Computed values

compound, system, theory, remark, energy relative to the polar Pca21 phase [meV per formula unit]
"(Gd, Ta) co-doped monoclinic HfO2 (P21/c) with 3.12% Gd and 3.12% Ta on the cation sites", "stress-free, one quasi-random Hf30GdTaO64 cell", r2SCAN meta-GGA, not checked against measurements, -56.3
"C-doped m-HfO2 (P21/c), 3.12 cat% C", "stress-free, one quasi-random Hf31CO64 cell", HSE06 on r2SCAN+rVV10 geometries, not checked against measurements, -73.5
"O-deficient, Er-doped monoclinic ZrO2 (P21/c), 12.5% of cation sites holding Er and 3.12% of O sites empty for charge neutrality", "stress-free, one quasi-random Zr28Er4O62 cell", DFT (PBEsol), not checked against measurements; a more distorted form of the stress-free polar phase is lower, -44.2
antipolar orthorhombic Pbca ZrO2 with a samarium cation fraction of 18.8% and a compensating oxygen-vacancy concentration of 4.69% of O sites, "stress-free, one quasi-random Zr26Sm6O61 cell", DFT (PBEsol), not checked against measurements; the polar phase is strongly distorted; a more distorted form of the stress-free antipolar phase is lower, 0.1
"(Y,Ti):HfO2, tetragonal P42/nmc, 6.25% Y plus 3.12% Ti cation-site substitution with compensating vacancies on 1.56% of O sites", "stress-free, one quasi-random Hf29Y2TiO63 cell", DFT (PBEsol), the same calculation in r2SCAN+rVV10 missed its lab check, 23.3
"(La, Ta) co-doped monoclinic HfO2 (P21/c) with 3.12% La and 3.12% Ta on the cation sites", "stress-free, one quasi-random Hf30LaTaO64 cell", HSE06 on r2SCAN+rVV10 geometries, not checked against measurements, -58.5
"ZrO2, tetragonal, S.G. P42/nmc, cation sites 12.5% In and 12.5% Nb", "stress-free, one quasi-random Zr24In4Nb4O64 cell", r2SCAN+rVV10, this method missed its lab check, 19.9
monoclinic (P21/c) Hf0.5Zr0.5O2 with Gd on 12.5% and Ce on 6.25% of cation sites and compensating vacancies on 3.12% of O sites, "stress-free, one quasi-random Hf13Zr13Gd4Ce2O62 cell", r2SCAN+rVV10, not checked against measurements; the polar phase is strongly distorted; a more distorted form of the stress-free polar phase is lower, 10.3
antipolar orthorhombic Pbca ZrO2 with a tin cation fraction of 12.5%, "stress-free, one quasi-random Zr28Sn4O64 cell", DFT-LDA, not checked against measurements, -11.7
"P42/nmc tetragonal HfO2, Ca on 3.12% of cation sites, compensating O vacancies on 1.56% of O sites", "stress-free, one quasi-random Hf31CaO63 cell", r2SCAN meta-GGA, the same calculation in r2SCAN+rVV10 missed its lab check; the tetragonal cell has distorted in this method, 52.1
"m-phase Hf0.75Zr0.25O2 (P21/c), uncompensated V_O site fraction 4.69%", "stress-free, one quasi-random Hf24Zr8O61 cell", DFT (PBEsol), not checked against measurements, -44.9
tetragonal (P42/nmc) HfO2 with La on 12.5% of the cation sites and Mo on 6.25% of the cation sites, "stress-free, one quasi-random Hf26La4Mo2O64 cell", r2SCAN meta-GGA, "the same calculation in r2SCAN+rVV10 missed its lab check; the tetragonal cell is distorted, and is tetragonal only on average", -18.8